clean (010) face of orthorhombic NiSi (Pnma, shortest axis b), Cl atom (bonded to Si, and to Si of the surface) of intact adsorbed SiCl4, coverage 0.89 × 10¹⁴ cm⁻²
functional: RPBE ΔSCF on r2SCAN+rVV10 geometries
remark: not checked against measurements; the thin slab distorts; the surface is metastable, as it has a lower form; at best metastable, as a reacted form is lower
core-level Cl 2p3/2 binding-energy shift (relative to Cl bonded to Si in gaseous SiCl4, after adding the adsorbate-free surface's work function): -2.43 eV

the gas-phase reaction Ti(NMe2)3(hmds) → Ti(NMe2)3 + hmds, hmds: bis(trimethylsilyl)amido
functional: a collision-limit estimate on ωB97M-V//PBE0-D3(BJ)
remark: not checked against measurements
log10 of an upper bound on the high-pressure rate constant in s⁻¹ (200 °C): -22.6
log10 of an upper bound on the high-pressure rate constant in s⁻¹ (300 °C): -14.9
log10 of an upper bound on the high-pressure rate constant in s⁻¹ (400 °C): -9.5

otherwise clean Si(001)-2×1 with one Ge atom in the nearest like top site not bonded to the site, reaction BH2* → BH* + H* (decomposition of an adsorbed fragment; the group's H moves to a surface Si atom that is three or more bonds from its site, and its B atom bonds to a surface Si atom that is two bonds from its site) at the two atoms of one dimer (Si-BH2 and Si-H), surface supercell of 2.36 nm²
functional: RPBE//r2SCAN+rVV10
remark: r2SCAN+rVV10 missed its lab check on barriers; a bare dimer is flat rather than buckled in some state; a spin crossing wasn't calculated; a structure isn't fully relaxed; the surface rearranged as it relaxed
activation barrier: 1.87 eV
reverse barrier: 2.13 eV

InGaZnO4 in a low-density amorphous state at 5.24 g/cm³, Ga atom (bonded to 4 O; 3.96 Å from the defect) at interstitial H (charge -1; as H on metal; nearest metals In at 1.8 Å, In at 1.9 Å, Zn at 2.6 Å, Ga at 2.8 Å and In at 3.4 Å)
functional: LAK on r2SCAN geometries
remark: such values missed their lab check; a learned potential made the glass; usually not the lowest form at this charge; includes a lasting rearrangement of the glass; the sign means little, as η is near 1
quadrupole coupling C_Q of ⁷¹Ga: -14.5 MHz

β-Si3N4 (No. 176), vanadium on the Si site, within the relaxation time approximation at 300 K, 1 × 10^20 defects per cm^3, each with charge -1 and 2 unpaired electrons, no scattering by free carriers
functional: HSE06 (partly with r2SCAN force constants) + T-matrix and Boltzmann transport
remark: the same calculation in r2SCAN missed its lab check on dopants that give free carriers; the defect's scattering is probably a little low; leaves out scattering by the defect's spin or reorientation; this method makes the pure crystal's conductivity far too high
phonon frequency (below which 50% of the heat is carried): 2.7 THz
phonon mean free path (below which 50% of the heat is carried): 370 nm

zinc-blende GaAs (F-43m), interstitial Ir, net spin 2 μB at charge +1 and 1 μB at charge 0, in a metastable form at charge +1
functional: HSE06
remark: the spin is unsure
mass-weighted displacement ΔQ between the charge states (+1/0): 4.99 amu^½ Å
largest displacement of an atom between the charge states (+1/0): 0.29 Å

reaction TiCp2* + H* → Ti(Cp)* + CpH* on Al-terminated Al3Ti(110)
functional: rev-vdW-DF2
remark: this method puts whole depositions too far uphill; a bond is so stretched that an adsorbate may be little more than its pieces
reaction energy (each species adsorbed separately): -0.30 eV

CH3CH2C on the (10-11) surface of ruthenium
functional: optB88-vdW//rev-vdW-DF2
remark: the same calculation in rev-vdW-DF2 missed its lab check
formation energy (against CH4(g) and H2(g)): 1.03 eV

a-InGaZnO (In:Ga:Zn = 4:1:1), H atom (neighbours Ga at 1.58 Å (which has 3 O); nearest O at 2.65 and 2.72 Å) at an O vacancy holding one H (charge +1; as H on metal; the missing O was bonded to 1 In and 2 Ga; nearest metals Ga at 1.8 Å, In at 2.3 Å, Ga at 2.7 Å, In at 3.6 Å and In at 3.6 Å)
functional: LAK on r2SCAN geometries
remark: such values missed their lab check, which had only other elements; a learned potential made the glass
quadrupole coupling C_Q of ²H: 0.072 MHz
field-gradient asymmetry η: 0.13

bare m-WO3(001) surface, ordered monolayer of the carboxylic acid C11H5F17O2 (R-COOH → RCOO* + H*, R = 1H,1H,2H,2H-perfluorodecyl, H* on a surface anion), 3.69 × 10¹⁴ molecules/cm², 2 per cell
functional: r2SCAN+rVV10 on rev-vdW-DF2 geometries
remark: this kind of calculation missed its lab check; such changes were mostly too negative; protons moved, so the layer isn't quite the equation's product
change in work function on coating (the step in the vacuum level, with no band bending): -0.64 eV

α-Al2O3(0001) (initially bare) after replacement of 0.7 O/nm² with 2 Cl per O, cell area 1.37 nm²
functional: r2SCAN+rVV10
shift of the vacuum level from the unmodified surface (against the potential deep in the slab): 1.26 eV

V_O in the a-SiO2/Ru(0001) stack (two Ru(0001) electrodes, O excess of 1.1 nm⁻²), interface #1, 6.0 Å from the electrode's outermost atomic layer, in amorphous SiO2, CN = 2 (Si), 10.5×10¹³/cm²
functional: HSE06
remark: one site in one model; run without spin
charge state at the electrode's Fermi level: 0.00 e
number of Bader electrons that the electrode gains from the defect: 0.00
shortest distance across the vacancy, Si-Si: 2.37 Å

aqueous cleavage of the Si-N bond of Si(OH)3-NH2 (a cluster model of silicon nitride) by NH2OH (by its O), plus 3 explicit H2O, etchant conc. 1 M, proceeding associatively on a path other than the lowest found
functional: ωB97M-V/SMD//B3LYP-D4
remark: this method missed its lab check; ωB97M-V's Si-N barriers are far below those from measured etch rates
Gibbs energy barrier at 25 °C (largest rise from the reactants or any minimum reached first): 61.4 kJ/mol

GaN, Sc-vacancy pair (Sc_Ga–Vac_Ga), total magnetic moment 2 μB for q = -1 and 1 μB for q = -2
functional: r²SCAN
remark: such values missed their lab check
relaxation energy (charge -1, from the geometry of charge -2): 0.39 eV
Huang Rhys factor (charge -1, from the geometry of charge -2): 9.0
effective phonon energy (charge -1, along the -1/-2 configuration coordinate): 33 meV
relaxation energy (charge -2, from the geometry of charge -1): 0.38 eV
Huang Rhys factor (charge -2, from the geometry of charge -1): 8.3
effective phonon energy (charge -2, along the -1/-2 configuration coordinate): 35 meV

the reaction Al(hfac)(CH3)* → Al(CH3)* + hfac* on Cu(111), hfac: hexafluoroacetylacetonate
functional: RPBE//rev-vdW-DF2
remark: this method puts whole depositions too far uphill
reaction energy (each species adsorbed separately): 1.73 eV

Hf-doped Sr2TiO4 (Ruddlesden-Popper phase, 1 Ti replaced per 4 formula units), P4/m phase, no external stress
functional: DD-PBE0 on r2SCAN+rVV10 geometries
remark: not checked against measurements
computed band gap: 3.91 eV